Simulation summary

GaAs, C on the As site neighboring a Ga antisite on the As site, lowest-energy structure taken separately for each charge
functional: DD-r2SCAN
remark: the spin is unsure
relaxation volume (charge +1, Fermi level at the valence band top): -17.1 Å³
relaxation volume (charge +1, Fermi level at the conduction band bottom): 1.1 Å³
slope of the formation energy with tensile biaxial strain in the (001) plane (charge +1, Fermi level at the valence band top, minimum over orientations): 56 meV/%
slope of the formation energy with tensile biaxial strain in the (001) plane (charge +1, Fermi level at the valence band top, maximum over orientations): 109 meV/%
slope of the formation energy with tensile strain under uniaxial stress along [110] (charge +1, Fermi level at the valence band top, minimum over orientations): -21 meV/%
slope of the formation energy with tensile strain under uniaxial stress along [110] (charge +1, Fermi level at the valence band top, maximum over orientations): 76 meV/%

3C-SiC (F-43m), vanadium (V, which isn't a vacancy) on Si's site, in its lowest form at each charge
functional: DD-r2SCAN
remark: not checked against measurements
relaxation volume (charge +1, Fermi level at the valence band top): 1.9 Å³
relaxation volume (charge +1, Fermi level at the conduction band bottom): 1.6 Å³
slope of the formation energy with tensile biaxial strain in the (001) plane (charge +1, Fermi level at the valence band top): -37 meV/%
slope of the formation energy with tensile strain under uniaxial stress along [110] (charge +1, Fermi level at the valence band top): -19 meV/%